In2AsN (P-4m2) (-3% biaxial strain in the (001) plane) was studied in PBE+D3(BJ), where its density of states within about 0.2 eV of the Fermi energy equals 0.204 states/eV per atom and its mean Fermi speed equals 3.172 10⁵ m/s.

Within PBEsol, beta-Pt2Si (-3% uniaxial strain along [1-100]) is found to have a density of states within about 0.2 eV of the Fermi energy of 0.194 states/eV per atom, a strain-induced change in total energy of 2.510 meV per atom and a uniaxial normal stress (compression negative) of -1.580 GPa.

NbMoTiVSi4 (Pmm2, orthorhombic) (+2.4% biaxial strain in the (010) plane, other dimensions held) was studied in PBEsol, where its density of states within about 0.2 eV of the Fermi energy equals 0.601 states/eV per atom, its strain-induced change in total energy equals 16.75 meV per atom and its average of the two in-plane principal stresses (tension taken as positive) equals 7.426 GPa.

Ni (I4/mmm) (at 2 GPa) was studied in LDA (remark: doubtful), where its density of states within about 0.2 eV of the Fermi energy equals 1.415 states/eV per atom and its degree of spin polarisation around EF equals -61.40 %.

NbVN2 (Pmm2, orthorhombic) (+1.6% biaxial strain in the (001) plane) was studied in AM05, where its density of states within about 0.2 eV of the Fermi energy equals 0.129 states/eV per atom.

SrCdVO4 (I4mm, tetragonal) was studied in PBE, where its density of states within about 0.2 eV of the Fermi energy equals 0.345 states/eV per atom, its degree of spin polarisation around EF equals 80.41 % and its maximum local spin moment equals 0.630 μB.

Within r2SCAN, LiMg2Ag (Fm-3m, cubic) (+0.75% uniaxial strain along [111]) is found to have a density of states within about 0.2 eV of the Fermi energy of 0.320 states/eV per atom, a mean Fermi speed of 10.98 10⁵ m/s, a strain-induced change in total energy of 0.223 meV per atom and a uniaxial normal stress (compression negative) of 0.696 GPa.

HfWN2 (P-6m2, hexagonal) (-2.4% uniaxial strain along [0001]) was studied in revPBE, where its density of states within about 0.2 eV of the Fermi energy equals 0.365 states/eV per atom.

BiTaSe4 (Cm, monoclinic) (+2% biaxial strain in the (100) plane, other dimensions held) was studied in PBE+D3(BJ), where its density of states within about 0.2 eV of the Fermi energy equals 0.338 states/eV per atom, its strain-induced change in total energy equals 7.251 meV per atom and its average of the two in-plane principal stresses (tension taken as positive) equals 2.353 GPa.

Within PW91, Cr3Ge (Pm-3m, cubic) is found to have a density of states within about 0.2 eV of the Fermi energy of 1.375 states/eV per atom and a mean Fermi speed of 2.376 10⁵ m/s.

δ′-Ti2N (+1.6% biaxial strain in the (001) plane, other dimensions held) was studied in PBE, where its density of states within about 0.2 eV of the Fermi energy equals 0.471 states/eV per atom, its strain-induced change in total energy equals 9.323 meV per atom and its average of the two in-plane principal stresses (tension taken as positive) equals 7.185 GPa.

Mo2Re (Fmmm, orthorhombic) (-1% biaxial strain in the (001) plane) was studied in PBE, where its density of states within about 0.2 eV of the Fermi energy equals 0.858 states/eV per atom and its mean Fermi speed equals 6.755 10⁵ m/s.

Within LDA, ZrTaCSi (R3m, rhombohedral) is found to have a density of states within about 0.2 eV of the Fermi energy of 0.648 states/eV per atom and a mean Fermi speed of 4.003 10⁵ m/s.

ZrTi3N4 (R-3m, rhombohedral) was studied in PBE, where its density of states within about 0.2 eV of the Fermi energy equals 0.391 states/eV per atom.

AgIn (P3m1, trigonal) (+1.6% biaxial strain in the (0001) plane) was studied in LDA (remark: doubtful: the k-mesh, or the interpolation on it, may be too coarse), where its density of states within about 0.2 eV of the Fermi energy equals 0.349 states/eV per atom.

Within vdW-DF-cx, Hf2TiN3 (P-3m1, trigonal) (-3% biaxial strain in the (0001) plane) is found to have a density of states within about 0.2 eV of the Fermi energy of 0.316 states/eV per atom.